Simulation summary

Q: What does DFT (r2SCAN) give for HgCdSe2 in Cm (at 4 GPa)?
A: The a is 14.13 Å, the cell length b is 4.268 Å, the c-axis lattice parameter is 7.356 Å, the theoretical density is 7.162 g/cc, the mean NN distance is 2.601 Å and the average Cd-site bond length (4 nearest neighbors) is 2.597 Å.

Task: estimate the DFT (PBEsol) result for Cu2LaSi in R-3m (remark: without LO-TO splitting).
Answer: maximum zone-center phonon frequency (no LO-TO splitting) 337 cm^-1

Q: What does r²SCAN+SOC give for AgIIn2S3 in Cm?
A: The electron effective mass m* is 0.21 m_0.

Task: estimate the r²SCAN0+SOC result for Rb2WO2F4 in C2/m.
Answer: theoretical E_g (direct) 5.334 eV

Task: estimate the DFT (PBEsol) result for ordered Sr2Zn0.5Cd0.5As2 in Cm.
Answer: transverse acoustic velocity v_T in polycrystalline form 2.295 km s⁻¹ and Debye characteristic temperature from elastic data 252.4 K

Q: What does DFT (PBEsol) give for In5NP4 in I-4 (remark: without LO-TO splitting)?
A: The maximum zone-center phonon frequency (no LO-TO splitting) is 479 cm^-1.

Q: What does DFT (r2SCAN) give for Ag2Ca3Cu in Cmmm?
A: The average volume per atom is 24.0 Å³/atom.

Task: estimate the CAM-B3LYP result for ordered Cd0.6Zn0.4Se0.2Te0.8 in I-4m2.
Answer: theoretical band gap E_g 3.90 eV

Task: estimate the DFT (r2SCAN) result for K4AuI2Cl in P2/m.
Answer: theoretical density 3.406 g/cc, mean NN distance 3.328 Å, a 8.294 Å, cell length b 4.796 Å, c-axis lattice parameter 8.351 Å and lattice angle β of the conventional cell 109.4 °

Q: What does DFT (r2SCAN) give for ordered Mg0.5Zn0.5Te in P-4m2 (uniaxial strain ∥ [001]: +2.4%)?
A: The average volume per atom is 31.3 Å³/atom.

Task: estimate the DFT (r2SCAN) result for BrCl5Cs2Si in I4mm (using the Cs2GeCl5Br cell parameters).
Answer: mean NN distance 2.578 Å and average Si-site bond length (6 nearest neighbors) 2.266 Å

Q: What does N12 give for AlO3Y in P2_1/m?
A: The electron effective mass m* is 0.49 m_0.

Task: estimate the HISS result for ordered GaSb0.2As0.8 in I-4.
Answer: transverse acoustic velocity v_T in polycrystalline form 3.025 km s⁻¹ and Debye characteristic temperature from elastic data 348.0 K

Q: What does PET-OMat-S (machine-learned potential) give for In4N3Sb in Pm?
A: The ΔH_f is 0.24 eV atom⁻¹.

Q: What does r²SCAN+SOC give for AgCLa2 in R-3m?
A: The ΔH_f is -0.19 eV atom⁻¹.

Task: estimate the DFT (r2SCAN) result for Ge2Si4WZr2 in C222.
Answer: average DOS within approximately ±0.2 eV of the Fermi level 0.237 states/eV per atom

Q: What does DFT (r2SCAN) give for ordered CuIn0.5Ga0.5SeS in Fmm2?
A: The average volume per atom is 21.4 Å³/atom.

Q: What does DFT (PBEsol) give for LiHf2N3 in P-3m1?
A: The bulk modulus is 149 GPa.

Task: estimate the hybrid DFT (HSE06) result for KCd2InSe4 in I-42m (+2% biaxial strain in the (001) plane) (remark: doubtful: it relaxed to a cell whose proportions differ from the given one's by over 8%).
Answer: theoretical E_g (direct) 1.542 eV, E_strain 1.586 meV/atom and half-trace of the in-plane stress tensor (compression negative) 0.393 GPa

Q: What does OFR2 give for zincblende aluminum phosphide in F-43m (+1% biaxial strain parallel to (110), zero out-of-plane strain)?
A: The E_strain is 2.431 meV/atom and the half-trace of the in-plane stress tensor (compression negative) is 2.060 GPa.

Q: What does HSE06+BSE give for AsB6N5 in P31m?
A: The refractive index n at 589 nm with electron-hole interaction is 2.362.

Q: What does optPBE-vdW give for Ag2CdGeSe2Te2 in C2 (remark: doubtful: the gap is so narrow that the bands may be crossed or inverted)?
A: The theoretical E_g (direct) is 0.053 eV.

Task: estimate the DFT (r2SCAN) result for CdK2SiTe4 in I-42m (shear strain of +3.6% between the [110] and [001] directions) (remark: without LO-TO splitting).
Answer: maximum zone-center phonon frequency (no LO-TO splitting) 343 cm^-1

Task: estimate the DFT (r2SCAN) result for H6LaRh in R-3m.
Answer: hole effective mass (harmonic mean over directions) 0.423 m_0, isotropic shear modulus μ (Hill approximation) 45.04 GPa, E_VRH 111.4 GPa, elastic modulus C11 147.5 GPa and elastic modulus C12 39.84 GPa